Calculated properties

## tetragonal P4mm BaTiO3(001) slab between two VN(001) contacts held at the same potential, 17 cation planes thick, ending in TiO2, rock-salt VN strained to fit the film, abrupt single-domain model
PBEsol with a finer k-mesh on r2SCAN+rVV10 geometries results
remark: the same calculation in HSE06 missed its lab check; carriers spilled into the film in r2SCAN+rVV10, so barriers and fields reflect a pinned band edge, not the interface
electron barrier height for polarization directed away from the interface: -0.06 eV
Φn (P pointing toward the interface): -0.17 eV
p-type SBH (polarization away from the interface): 1.88 eV
hole injection barrier at the electrode to which the polarization points: 1.99 eV

## hydrogenated amorphous silicon nitride (SiN:H) with 20% H (modelled as Si44N62H26), reaction Si-N + H2O → Si-OH + H-N of one molecule with one Si-N bond, at one 1.71 Å bond picked as typical, with the attacked Si bonded to 4 N, and the leaving N to 3 Si at angles of 111° and 131° to the bond
r2SCAN+rVV10 results
remark: the glass is a bond-switching model
zero-point vibrational energy correction for the pre-reactive complex with respect to the separated molecule and glass: 0.12 eV

## dissociation of MoO(NH)(OH)* into MoO(OH)* and NH* on Mo/N-terminated β-Mo2N(001)
RPBE//rev-vdW-DF2 results
energy barrier for the surface reaction from the adsorbed initial state: 0.94 eV

## gaseous AlMe2(tBu), name: (tert-butyl)dimethylaluminium
ωB97X-D3(BJ) results
Hirshfeld partial charge on aluminum: 0.57 e
net charge on each methyl ligand from Hirshfeld population analysis: -0.19 e
q_Hirshfeld(tBu): -0.18 e

## clean ruthenium (0001) surface, reaction RuCp2 → C10H9Ru* + H* (by C-H scission; RuCp2 = bis(cyclopentadienyl)ruthenium) at a full inhibitor layer of bis(dimethylamino)dimethylsilane (bound by SiMe2(NMe2)2 → SiC6H17N2* + ½ H2; 1.9 per nm²), A = 1.57 nm², P = 10 Pa
transition-state theory on r2SCAN+rVV10 results
remark: not checked against measurements; an unconfirmed saddle; assumes that the H is carried off; the inhibitors move aside, over an unknown barrier; with estimated vibrations
log10 of the site-normalised net rate (s⁻¹) at 150 °C, parallel reactions not considered: -5.4
log10 of the site-normalised net rate (s⁻¹) at 250 °C, parallel reactions not considered: -4.5
log10 of the site-normalised net rate (s⁻¹) at 350 °C, parallel reactions not considered: -3.8

## polar Pca2₁ phase of Hf0.5Zr0.5O2 with 6.25 cat.% Sc and compensating vacancies on 1.56% of O sites, (001) film, +2% biaxial strain, one Hf15Zr15Sc2O63 SQS
HSE06 on r2SCAN+rVV10 geometries results
remark: not checked against measurements
calculated band gap (counting any defect levels): 5.00 eV

## bulk GaN (P63mc) in which silicon occupies 6.25% of the nitrogen positions (impurity density 2.7×10²¹ cm⁻³), periodic charge-neutral doping, pristine r2SCAN lattice constants, SOC not included
LAK on r2SCAN geometries results
remark: not checked against measurements; the valence band edge is ill-defined
calculated mean energy of the minority-spin Si p level in the gap (above the valence band edge): 1.58 eV
calculated bottom of the minority-spin Si p level in the gap (above the valence band edge): 1.26 eV
calculated top of the minority-spin Si p level in the gap (above the valence band edge): 2.11 eV
filling of the minority-spin Si p level in the gap: 32 %
share on Si of the minority-spin Si p level in the gap: 26 %

## 4H-SiC, N-for-C substitution neighboring a S-for-C substitution, 4H polytype, charge +1, Cs symmetry, local vibrational mode: the 2nd highest of 2, in a phonon gap
r2SCAN results
remark: its lab check passed, but had no case like this
harmonic ¹⁴N → ¹⁵N isotope shift for the defect N atom: -12.9 cm^-1
harmonic frequency shift on substituting ³⁰Si for ²⁸Si at a neighboring site 1.87 Å from the defect N atom: -2.1 cm^-1

## reaction [Co(H2O)6]²⁺ + C4H2O4²⁻ ⇌ [Co(C4H2O4)(H2O)5] + H2O in aqueous solution, ligand, in any protonation state: maleate
r2SCAN-D4/SMD//B3LYP-D4 with no outer waters results
remark: the same calculation in ωB97M-V/SMD missed its lab check; the method's mean absolute error on like measurements is 8.8 log units
log K for binding at 25 °C: 12.6

## fluorinated wurtzite ZnO(10-10), with 11.9 F per nm², reaction Zn(NMe2)* + F* → Zn vacancy + ZnF(NMe2)(g) at a top Zn atom (originally bonded to 4 F and 1 O), 1.34 nm² cell
rev-vdW-DF2//r2SCAN+rVV10 results
remark: not checked against measurements; the surface is metastable, as it has a lower form
energy required for desorption of the etch product: 2.75 eV

## AlRu (Pm-3m), uniaxial strain ⊥ (111), zero transverse strain
r2SCAN results
remark: run without spin, though a magnetic state lies lower at the highest stress; past the first instability in r2SCAN
true axial stress σt under 36% tensile strain: 33.2 GPa
true axial stress σt under 39% tensile strain: 33.0 GPa
true axial stress σt under 42% tensile strain: 32.7 GPa

## a-InGaZnO4 at a low density of 5.53 g/cm³, Ga atom (bonded to 4 O; 3.89 Å from the defect) at an O vacancy (charge +2; the missing O was bonded to 2 In and 1 Zn; nearest metals In at 2.2 Å, In at 2.4 Å, Zn at 2.6 Å, Zn at 3.7 Å and Zn at 3.7 Å)
r2SCAN results
remark: such values missed their lab check; a learned potential made the glass
quadrupole interaction constant C_Q of the ⁷¹Ga nucleus: 26.4 MHz
electric field gradient asymmetry parameter: 0.41

## CH3CHCO* → CH2CHCO* + H* on Co(0001)
rev-vdW-DF2 results
r(C···H) of the scissile bond in the transition structure: 1.46 Å
absolute value of the transition-state imaginary frequency, frozen slab: 799 cm^-1
q_Bader(ads) at the TS: -0.77 e
ΔZPE‡ (forward): -0.14 eV

## reaction SiClN(C(CH3)(NCH3))(CH3)* → Me-amd* + SiCl* on Sc/Si-terminated ScSi(010) (axes c < a < b), Me-amd: N,N'-dimethylacetamidinate
harmonic transition-state theory on r2SCAN+rVV10//rev-vdW-DF2 results
remark: the same calculation in rev-vdW-DF2 missed its lab check on barriers; the program warned about an electronic state; a bond is so stretched that an adsorbate may be little more than its pieces; the barrier may be far too high, as the path may not begin at the reactant's lowest pose; no saddle was found on the path; further bonds break past the saddle
log₁₀(k_−1/s⁻¹), reverse step, per site with θ = 1 for each reacting adsorbate, T = 300 °C: -3.9

## gaseous SiI3CH2CHCH2, 10 Pa in a N2 background of 100 Pa
unimolecular rate theory on ωB97M(2)//PBE0-D3(BJ) results
remark: the same calculation in ωB97M-V missed its lab check on main-group rates; faster routes may be missing
common logarithm of the upper bound to the total one-step unimolecular thermal decomposition rate in s⁻¹ at 100 °C: -22.7
common logarithm of the upper bound to the total one-step unimolecular thermal decomposition rate in s⁻¹ at 200 °C: -13.8
common logarithm of the upper bound to the total one-step unimolecular thermal decomposition rate in s⁻¹ at 300 °C: -8.1
common logarithm of the upper bound to the total one-step unimolecular thermal decomposition rate in s⁻¹ at 400 °C: -4.0
T(k_tot,upper = 0.01 s⁻¹) for one-step unimolecular decomposition: 465 °C

## one Au adatom on the Se-terminated face of free-standing Janus WSSe monolayer (2H phase)
rev-vdW-DF2 results
thermodynamically stable charge state with the Fermi level at mid-gap: 0.00 e

## HfO2 (Pca21), hafnium–oxygen divacancy, charge -3, spin 1/2, on the O site with 3 Hf at a mean 2.10 Å, about C1 symmetry, nucleus: Hf with 7 O at 2.04 to 2.27 Å, 3.52 Å from the atom with the most spin
HSE06 results
remark: the electron may be partly the host's own
spin-up minus spin-down electron count in the atom's Voronoi cell: 0.010 electrons
s contribution to the site's PAW-sphere spin magnetisation: 0.001 electrons
d contribution to the site's PAW-sphere spin magnetisation: 0.008 electrons

## interstitial Co atom in borosilicate glass with a B:Si ratio of 4:15, EF − E_VBM = Eg/2
r2SCAN results
remark: not checked against measurements; the glass is a bond-switching model
stable charge state q: 1 e

## BCl3 adsorbed on dried amorphous SiO2, with strained, exposed Si and 1.4 free OH per nm², coverage 0.69 per nm², reacted: split into BCl2 (on O) and Cl (on Si), 1 B-Cl bond opened
HSE06-D3//r2SCAN+rVV10 results
remark: the same calculation in r2SCAN+rVV10 missed its lab check; one small patch, and a learned potential made the glass; the surface is metastable, as it has a lower form; other products may be lower
E_ads for reactive adsorption from the gas phase (negative if exothermic): -3.62 eV

## rhombohedral Sb2Te3 (R-3m), In on Sb's site
HSE06 results
remark: this charge state isn't settled
nearest-neighbour distance dNN of In (neighbour: Te), charge 0: 2.94 Å
indium displacement from the lattice site in the 0 charge state: 0.03 Å
nearest-neighbour distance dNN of In (neighbour: Te), charge -2: 3.07 Å
indium displacement from the lattice site in the -2 charge state: 0.05 Å

## Mn(CO)2 + Br⁻ channel of DEA to gaseous MnBr(CO)2
r2SCAN-D4//ωB97X-D3(BJ) results
remark: not checked against measurements
thermodynamic energy threshold E_thr at 0 K: -0.07 eV

## SiO2/4H-SiC stack with (0001) and (000-1) interfaces (model 3), C atom (bonded to 4 Si at 1.83 to 2.06 Å; 1.8 Å from the defect's centre; 1.1 Å into the 4H-SiC from the interface at the Si face (0001) of 4H-SiC) at a Si dangling bond (backed by three C) (charge +1; 1.0 Å into the 4H-SiC from the interface at the Si face (0001) of 4H-SiC) in a stack
PBEsol ΔSCF on HSE06 geometries results
remark: atoms' shifts narrowly missed their lab check; one small model of the interface
ΔBE (C 1s, same atom, with defect minus without): 0.90 eV
initial-state component of the C 1s CLS vs. the same atom in the defect-free cell: 1.03 eV
final-state term of ΔEB(C 1s) relative to the same atom in the defect-free model: -0.13 eV

## NH2/H-terminated AlN(10-10) (one NH2 on each surface Al, one H on each surface N), band of the rock of CH2 bonded to C and N (mixed with the rock of CH3 bonded to C; the lower in wavenumber of 2 such; one mode per cell) at the reacting site after the step N-H* + Hf(NEtMe)4 → N-Hf(NEtMe)3* + HNEtMe, computational cell 0.9 nm² in area
rev-vdW-DF2 results
remark: not checked against measurements; the product may have lower forms
absolute IR intensity A per cell (E-field perpendicular to the surface): 14 km/mol

## SiFI* → SiI* + F* on the Si-terminated C54-TiSi2(111) surface
harmonic transition-state theory on r2SCAN+rVV10//rev-vdW-DF2 results
remark: the same calculation in rev-vdW-DF2 missed its lab check on barriers
log10(kf/s⁻¹) at 200 °C: 3.0
log10(kf/s⁻¹) at 300 °C: 4.7
log10(kf/s⁻¹) at 400 °C: 5.9
log₁₀(k_−1/s⁻¹), reverse step, per site with θ = 1 for each reacting adsorbate, T = 300 °C: 7.5

## CH3CH on Al/Co-terminated CoAl(110)
rev-vdW-DF2 results
remark: this method missed its lab check
ΔEf [CH4(g)/H2(g) reference]: 1.23 eV

## MnCp2 adsorbed on bare Cu(111), intact molecule, surface coverage 1.14 nm^-2
vdW-DF2 results
remark: the same calculation in r2SCAN+rVV10 missed its lab check
energy of adsorption, negative when adsorption is favorable: -0.51 eV

## the gas-phase dissociation WO2Br2⁺ → WO2Br⁺ + Br
ωB97M-V//ωB97X-D3(BJ) results
remark: not checked against measurements
reaction energy for dissociation at 0 K: 1.98 eV

## amorphous Si3N4, surface groups: 4.3 NH2/nm² + 4.3 NH/nm², reaction [C5H7O2]* + Hf(OiPr)4 → OiPr* + [C5H7O2]Hf(OiPr)3 (Hf(OiPr)4 = tetraisopropoxohafnium) at a full inhibitor layer of acetylacetone (enol) (bound by Hacac + NH2* → C5H7O2* + NH3; 3.4 per nm²), 1.16 nm² of surface per supercell
rev-vdW-DF2//r2SCAN+rVV10 results
remark: not checked against measurements; from a constrained structure, not a true saddle; its edge-sharing tetrahedra may be unusually reactive; one patch of a glass that a learned potential made; the slab has a lower form
transition-state level, with the zero of energy at the separated reactants: 4.54 eV

## the gas-phase reaction Al(CH3CH(CH2)CH3)2(CH2CHCH2) → Al(CH3CH(CH2)CH3)(CH2CHCH2) + CH3CH(CH2)CH3
r2SCAN-D4//PBE0-D3(BJ) results
remark: not checked against measurements
molar reaction enthalpy at 298 K: 278.9 kJ mol⁻¹

## clean W(110) compared with amorphous SiO2 with an OH density of 4.1 nm⁻², initial uptake of HfCl4 after the inhibitor 3-hexyne (100 Pa; a layer with a one-molecule gap in each cell wherever it stays), precursor pressure of 10 Pa
transition-state theory on optB88-vdW//r2SCAN+rVV10 (no better than guessing on published processes) results
remark: r2SCAN+rVV10 missed its lab check on sticking probabilities; first steps on ideal surfaces, not a film's selectivity; one patch of a glass that a learned potential made; the slab has a lower form; this approach missed its lab check on selectivity; uptake on W(110) is rough
log10 of the ratio of the uptake rate on W(110) to that on SiO2 at 150 °C: -0.6

## dissociative electron attachment to gas-phase RuF2(CO)2 producing RuF2(CO)⁻ and CO
B2GP-PLYP-D3(BJ)//ωB97X-D3(BJ) results
remark: not checked against measurements; a ground state's spin is unsure
thermodynamic energy threshold E_thr at 0 K: -1.52 eV

## gas-phase PbI4 fragmenting into PbI3 and atomic iodine
r2SCAN-D4//ωB97X-D3(BJ) results
remark: not checked against measurements
bond dissociation energy D_0: 1.44 eV